Computed values

ωB97M-V//ωB97X-D3(BJ) gives the gas-phase dissociative ionization e⁻ + SiCl3(OH) → SiCl3 + OH⁺ + 2 e⁻ (remark: not checked against measurements) a 0 K thermochemical threshold energy of 18.53 eV. r2SCAN ΔSCF predicts that Ga on Al's site in alpha-Al2O3 [R-3c] (charge 0, atom: Al with 6 O at 1.85 to 1.97 Å, 3.5 Å from the defect) (remark: such values missed their lab check, which had only other elements) has a change in aluminum 2p binding energy from its perfect-crystal value of -0.04 eV, an initial-state contribution to the Al 2p core-level shift relative to the perfect crystal of -0.03 eV and a final-state term of the Al 2p CLS (referenced to the defect-free bulk) of -0.01 eV.